When an interstitial fluorine atom in α-quartz silica (P3221, #154) (charge +1, atom: F with 1 O at 1.47 Å, part of the defect) is calculated with r2SCAN (remark: metastable, as the same atoms form a lower defect; a lower, rearranged state exists), the Bader charge of F (ground state) is -0.15 e.
We ran r2SCAN-D4//ωB97X-D3(BJ) on the gas-phase dissociative electron attachment e⁻ + AlH(NMe2) → Al(NMe2) + H⁻ (remark: not checked against measurements) and found that its thermochemical threshold energy at 0 K is 1.31 eV.
When a free-standing (100) nanofilm (thickness 2.31 nm) of cubic iridium (Fm-3m, #225) (12 ML thick) is calculated with RPBE on rescaled r2SCAN geometries (remark: this method missed its lab check on elements' work functions), the work function is 5.41 eV.
When the gas-phase reaction YCl2(OEt) → YCl2 + OEt is calculated with r2SCAN-D4//PBE0-D3(BJ) (remark: not checked against measurements), the bond dissociation enthalpy at 298 K is 468.5 kJ/mol.
We ran r2SCAN on r2SCAN+rVV10 geometries on H in place of O at the 180° domain wall on (100) in polar orthorhombic (Pca21) HfO2 (with the tetragonal pattern reversed and the polar layers in register, charge +1, defect at (0.25, 0.75, 0.25) of the non-polar parent's cell, 3-fold O site, one defect per 51 Å² of wall) (remark: not checked against measurements; the wall slides freely from some places; uncorrected for its images' field, which can attract the wall) and found that its binding energy to the wall (positive if they attract) is 0.431 eV.
When a Ga atom (neighbours O at 1.80, 1.82 and 1.84 Å; H at 1.63 Å; nearest metal Zn at 2.93 Å; 1.58 Å from the defect) at an O vacancy holding one H (charge -1; as H on metal; the missing O was bonded to 1 In and 2 Ga; nearest metals Ga at 1.6 Å, In at 2.1 Å, Ga at 2.5 Å, Zn at 3.4 Å and In at 3.5 Å) in InGaZnO4 (amorphous, low density, 5.53 g/cm³) is calculated with LAK ΔSCF on r2SCAN geometries (remark: not checked against measurements; a learned potential made the glass; metals trap two of the electrons, and in HSE06 such forms are almost never as stable as charge +1; includes a lasting rearrangement of the glass; without the cell's charged background, about 0.2 eV higher per unit of positive charge), the core-level Ga 2p binding-energy shift (relative to its element's mean in the defect-free film) is -0.43 eV.
We ran r2SCAN+rVV10 on a freestanding (110)-oriented monoclinic HfO2 (P21/c) thin film with a thickness of 8 cation layers (3 O_ads (peroxide)/38 Å² on each face) (remark: not checked against measurements) and found that its spacing between cation layers 1 and 2 (counted from the surface, mean of both faces) is 1.364 Å, its spacing between cation layers 2 and 3 (counted from the surface, mean of both faces) is 2.167 Å, its spacing between cation layers 3 and 4 (counted from the surface, mean of both faces) is 1.490 Å and its spacing between cation layers 4 and 5 (counted from the surface, mean of both faces) is 2.115 Å.
When the band of the N-H stretch of weakly hydrogen-bonded NH bonded to two Si (2 modes per cell) at the reacting site before the step N-H* + MoCl5 → N-MoCl4* + HCl on β-Si3N4(0001) with 6.0 NH2 and 6.0 NH per nm² (1.5 nm² cell) is calculated with PBEsol, the mean length of the stretching bonds is 1.040 Å.
We ran r2SCAN+rVV10 on the reaction [C6H5N3]* + Mo(CO)6 → [C6H5N3]Mo(CO)5* + CO at a full inhibitor layer of benzotriazole (bound by benzotriazole → C6H5N3*; 2.0 per nm²) on bare W(110) (1.48 nm² cell) (remark: not checked against measurements) and found that its transition-state energy (relative to the separated reactants) is 0.67 eV, its activation barrier (from the adsorbed state) is 1.29 eV, its reaction energy (from the separated reactants to the adsorbed products) is -2.15 eV and its reaction energy (from the separated reactants to the separated products) is -0.04 eV.
We ran TASK on r2SCAN geometries on β-Ga2O3 (space group C2/m) doped with 9.5×10²⁰ cm⁻³ Ta substituting for 2.5% of the Ga (periodic supercell, dopant charge state q = 0, site next to 6 O, undoped r2SCAN cell parameters, SOC not included) (remark: the same calculation in HSE06 missed its lab check) and found that its Fermi level above the valence band edge is 5.058 eV, its rise of the absorption edge is 1.010 eV, its optical effective mass of the electrons is 0.464 m_e and its unscreened plasma energy is 1.68 eV.
We ran r2SCAN-D4//PBE0-D3(BJ) on the gas-phase reaction SeH(vinyl) → Se + C2H4 (remark: not checked against measurements) and found that its reaction enthalpy at 298 K is 171.1 kJ/mol.
When a free pair of neutral antimony and tellurium atoms (antimony projectile, tellurium target at rest, energies in the laboratory system, classical scattering by the repulsive branch of the lowest state identified) is calculated with scalar-relativistic r2SCAN (remark: not checked against measurements), the nuclear stopping cross section (at 195 eV) is 567 eV Å², the nuclear stopping cross section (at 586 eV) is 1090 eV Å², the nuclear stopping cross section (at 1954 eV) is 2070 eV Å² and the nuclear stopping cross section (at 5863 eV) is 3320 eV Å².
We ran r2SCAN (VASP) on Se_As at the (111) intrinsic stacking fault in cubic indium arsenide (F-43m, #216) (charge state +1) (remark: not checked against measurements; uncertain by about 0.005 eV from the potential step across the fault) and found that its segregation energy (on the site nearest the fault plane, negative if bound, from the side of the polar fault on which the guest's energy is lower) is -0.001 eV and its segregation energy (on the lowest site near the fault, negative if bound, from the side of the polar fault on which the guest's energy is lower) is -0.008 eV.
We ran r2SCAN+rVV10 on the reaction Ga* + CH3OH(g) → Ga(OCH3)* + H* (on O) at a top Ga atom (originally bonded to 3 O) on clean (010) facet of β-Ga2O3 (1.37 nm² surface cell) (remark: not checked against measurements; the surface is metastable, as it has a lower form) and found that its reaction energy of the ligand's uptake is -2.88 eV.
We ran rev-vdW-DF2 on 4L-WS2 in the AbA-BcB-AbA-BcB configuration (stacking order: bottom → top, anions: uppercase, doping: symmetric dual gate, carrier temperature: 300 K, geometry: fixed) (remark: not checked against measurements; rough if the carriers fill a light pocket) and found that its Fermi level minus the valence band maximum with 3×10¹³ holes per cm² is -93 meV, its Fermi level minus the valence band maximum with 1×10¹³ holes per cm² is -23 meV, its Fermi level minus the valence band maximum with 0.3×10¹³ holes per cm² is 20 meV, its Fermi level minus the conduction band minimum with 0.3×10¹³ electrons per cm² is -77 meV, its Fermi level minus the conduction band minimum with 1×10¹³ electrons per cm² is -44 meV and its Fermi level minus the conduction band minimum with 3×10¹³ electrons per cm² is -11 meV.
When the gas-phase dissociation AlCl2(Me-amd) → AlCl(Me-amd) + Cl (Me-amd: N,N'-dimethylacetamidinato) is calculated with PBE0-D3(BJ)//ωB97X-D3(BJ) (remark: not checked against measurements), the bond dissociation energy at 0 K is 5.22 eV.